| compound | space group | method | remark | average electron effective mass [m0] |
|---|---|---|---|---|
| Cd2HgAsI3 | Pm | BEEF-vdW | - | 0.15 |
| LiAgAl2Te3Se | Cm | BEEF-vdW | - | 0.18 |
| Li<sub>2</sub>Ga<sub>2</sub>STe<sub>3</sub> | C2, monoclinic | r2SCAN meta-GGA | doubtful | 0.51 |
| Cu2HfSTe2 | C2/m | r2SCAN meta-GGA | - | 1.01 |
| Rb<sub>2</sub>SrPb<sub>2</sub>Se<sub>4</sub> | C2/m, monoclinic | DFT-LDA | - | 0.30 |
| MgAl<sub>2</sub>GeN<sub>4</sub> | I-42m, tetragonal | M11-L | - | 0.31 |
| Ba<sub>2</sub>CaMgZn<sub>2</sub>Se<sub>6</sub> | C2/m, monoclinic | r2SCAN meta-GGA | - | 0.42 |
| ordered AlP<sub>0.2</sub>Sb<sub>0.8</sub> | R3m, rhombohedral | rMS-RPBEl | - | 0.19 |
| Sn2PbGe3Te6 | P1 | HSE06 hybrid DFT | doubtful | 0.20 |
| Sr2PtSe | R-3m | TASK | - | 0.31 |
| K<sub>2</sub>MgH<sub>3</sub>F | Immm, orthorhombic | r2SCAN meta-GGA | - | 0.54 |
| Sr<sub>4</sub>SiGeO<sub>8</sub> | F222, orthorhombic | DFT (PBEsol) | - | 0.41 |